Task: estimate the r²SCAN+rVV10 result for monoclinic Bi₃SnS₆ (#11).
Answer: mean Bader charge (Bi) 1.35 e, mean Bader charge (Sn) 1.29 e and mean Bader charge (S) -0.89 e

Q: What does r²SCAN give for orthorhombic BaAg₃Ga (#42)?
A: The mean Bader charge (Ba) is 1.31 e, the mean Bader charge (Ag) is -0.42 e and the mean Bader charge (Ga) is -0.04 e.

Q: What does r²SCAN+rVV10 give for rhombohedral K₃AuSe₂ (#167)?
A: The mean Bader charge (K) is 0.80 e, the mean Bader charge (Au) is -0.31 e and the mean Bader charge (Se) is -1.04 e.

Q: What does r²SCAN give for orthorhombic YCmS₃ (#63)?
A: The mean Bader charge (Y) is 2.03 e, the mean Bader charge (Cm) is 1.89 e and the mean Bader charge (S) is -1.31 e.

Task: estimate the r²SCAN result for rhombohedral SrAu₂In (#166).
Answer: mean Bader charge (Sr) 1.46 e, mean Bader charge (Au) -0.96 e and mean Bader charge (In) 0.47 e

Q: What does r²SCAN+U give for tetragonal Ba₂InPuO₆ (#87)?
A: The mean Bader charge (Ba) is 1.59 e, the mean Bader charge (In) is 1.97 e, the mean Bader charge (Pu) is 2.56 e and the mean Bader charge (O) is -1.28 e.

Task: estimate the r²SCAN result for orthorhombic Fe₂Rh₅Ge (#55).
Answer: mean Bader charge (Fe) 0.78 e, mean Bader charge (Rh) -0.41 e and mean Bader charge (Ge) 0.47 e

Q: What does r²SCAN give for monoclinic Zn₂Se₃O₈ (#15)?
A: The mean Bader charge (Zn) is 1.42 e, the mean Bader charge (Se) is 2.08 e and the mean Bader charge (O) is -1.13 e.

Q: What does r²SCAN give for Pd3AgAu4 (C2/m)?
A: The mean Bader charge (Pd) is 0.01 e, the mean Bader charge (Ag) is 0.18 e and the mean Bader charge (Au) is -0.05 e.

Task: estimate the r²SCAN result for tetragonal Zr₃Co₅B₂ (#127).
Answer: mean Bader charge (Zr) 1.53 e, mean Bader charge (Co) -0.66 e and mean Bader charge (B) -0.65 e

Q: What does r²SCAN give for tetragonal RuCuAl₂ (#123)?
A: The mean Bader charge (Ru) is -2.61 e, the mean Bader charge (Cu) is -1.06 e and the mean Bader charge (Al) is 1.84 e.

Q: What does r²SCAN+rVV10 give for triclinic SrSb₆S₈I₄ (#2)?
A: The mean Bader charge (Sr) is 1.59 e, the mean Bader charge (Sb) is 1.22 e, the mean Bader charge (S) is -0.89 e and the mean Bader charge (I) is -0.46 e.

Task: estimate the r²SCAN+rVV10 result for monoclinic C₄H₁₂Cl₄Se₂Te (#14).
Answer: mean Bader charge (C) -0.25 e, mean Bader charge (H) 0.09 e, mean Bader charge (Te) 1.54 e, mean Bader charge (Se) 0.33 e and mean Bader charge (Cl) -0.58 e

Task: estimate the r²SCAN result for tetragonal V₇Sn (#139).
Answer: mean Bader charge (V) 0.16 e and mean Bader charge (Sn) -1.13 e

Q: What does r²SCAN give for CsCl-type TiFe?
A: The mean Bader charge (Ti) is 1.31 e and the mean Bader charge (Fe) is -1.31 e.

Q: What does r²SCAN+rVV10 give for tetragonal Y₄CBi₂ (#139)?
A: The mean Bader charge (Y) is 1.56 e, the mean Bader charge (C) is -2.35 e and the mean Bader charge (Bi) is -1.94 e.